DFT results

spinel Ga₂MgO₄ was studied in DFT-r2SCAN, where its average Bader volume of Mg equals 5.2 Å3, its average Bader volume of Ga equals 6.9 Å3 and its average Bader volume of O equals 13.3 Å3.

Co₂ZrSiB [I4mm] was studied in DFT-r2SCAN, where its average Bader volume of Zr equals 12.5 Å3, its average Bader volume of Co equals 11.7 Å3, its average Bader volume of Si equals 12.7 Å3 and its average Bader volume of B equals 9.8 Å3.

Within r²SCAN+rVV10, C₁₁H₁₉NO₈ [P2₁] is found to have an average Bader volume of C of 7.3 Å3, an average Bader volume of H of 5.0 Å3, an average Bader volume of O of 15.9 Å3 and an average Bader volume of N of 7.3 Å3.

MoMgF₅ [P2₁/c] was studied in r²SCAN+U, where its average Bader volume of Mg equals 4.8 Å3, its average Bader volume of Mo equals 13.1 Å3 and its average Bader volume of F equals 15.0 Å3.

Ga₃Cu₂Mg₂ [C2/m] was studied in DFT-r2SCAN, where its average Bader volume of Mg equals 6.7 Å3, its average Bader volume of Cu equals 19.3 Å3 and its average Bader volume of Ga equals 20.1 Å3.

Within DFT-r2SCAN, ScTbGe [I4/mmm] is found to have an average Bader volume of Tb of 20.4 Å3, an average Bader volume of Sc of 14.6 Å3 and an average Bader volume of Ge of 33.9 Å3.

Pd₁₂BaSi₆ [R-3m] was studied in DFT-r2SCAN, where its average Bader volume of Ba equals 26.4 Å3, its average Bader volume of Pd equals 18.0 Å3 and its average Bader volume of Si equals 11.6 Å3.

SrBiCuOSe2 [P21/m] was studied in DFT-r2SCAN, where its average Bader volume of Sr equals 18.2 Å3, its average Bader volume of Bi equals 23.1 Å3, its average Bader volume of Cu equals 14.3 Å3, its average Bader volume of O equals 15.5 Å3 and its average Bader volume of Se equals 30.2 Å3.

Within DFT-r2SCAN, RuGe2 [C2/m] is found to have an average Bader volume of Ru of 16.4 Å3 and an average Bader volume of Ge of 15.1 Å3.

AlB2-type TaB2 [P6/mmm] was studied in DFT-r2SCAN, where its average Bader volume of Ta equals 11.3 Å3 and its average Bader volume of B equals 8.0 Å3.

Within DFT-r2SCAN, CuYCa [I4mm] is found to have an average Bader volume of Ca of 17.8 Å3, an average Bader volume of Y of 29.4 Å3 and an average Bader volume of Cu of 33.4 Å3.

RhV₂C [R3m] was studied in DFT-r2SCAN, where its average Bader volume of V equals 8.8 Å3, its average Bader volume of Rh equals 17.8 Å3 and its average Bader volume of C equals 10.0 Å3.